DFT results

formula & symmetry & case & method & remark & result \\
\hline
Sc$_{4}$In$_{3}$N$_{7}$ & Imm2 & C$_\text{N}$ (site 3 of 7), 1 out of 14 & DFT-PBEsol & doubtful: the moment doesn't fit the electron count, so bands are partly filled on this k-mesh & calculated width of the largest electronic gap close to E$_{F}$ 0.604 eV; calculated occupied-unoccupied gap 0.000 eV \\
InRhF$_{6}$ & R-3 & - & B1WC & - & calculated width of the largest electronic gap close to E$_{F}$ 3.512 eV; calculated occupied-unoccupied gap 3.512 eV \\
Rb2K4Tl2SeCl7 & P1 & far pair & r2SCAN+D3(BJ)-ATM & - & calculated width of the largest electronic gap close to E$_{F}$ 2.428 eV; calculated occupied-unoccupied gap 2.428 eV \\
Y$_{2}$Sc$_{3}$InN$_{6}$ & Pm & neutral v$_\text{Sc}$ (site 1 of 3), periodic cell with 24 atoms & r2SCANh & doubtful: the moment doesn't fit the electron count, so bands are partly filled on this k-mesh & calculated width of the largest electronic gap close to E$_{F}$ 1.141 eV; calculated occupied-unoccupied gap 0.000 eV; net spin magnetisation per cell 2.25 μB; maximum site-projected spin moment 0.480 μB \\
Na$_{3}$Ca$_{3}$AlSb$_{4}$ & P6$_{3}$mc & Sc$_\text{Ca}$, 1 out of 12 & r2SCAN+D3(BJ)-ATM & - & calculated width of the largest electronic gap close to E$_{F}$ 0.407 eV; calculated occupied-unoccupied gap 0.000 eV \\
KC2N2I & C2/m & B substituting for C, 1 in 8 & B3LYP & - & calculated width of the largest electronic gap close to E$_{F}$ 4.382 eV; calculated occupied-unoccupied gap 1.520 eV; net spin magnetisation per cell 1 μB; maximum site-projected spin moment 0.343 μB \\
Ga$_{3}$Al$_{5}$Sb$_{8}$ & R3m & Si$_\text{Ga}$ (site 2 of 3), Si doping level: 11.1% & MS0 & - & calculated width of the largest electronic gap close to E$_{F}$ 0.397 eV; calculated occupied-unoccupied gap 0.000 eV \\
Sr$_{4}$Sn$_{2}$PO$_{7}$ & Cm & pair in the middle configuration & r2SCAN+D3(BJ) & - & calculated width of the largest electronic gap close to E$_{F}$ 0.779 eV; calculated occupied-unoccupied gap 0.779 eV \\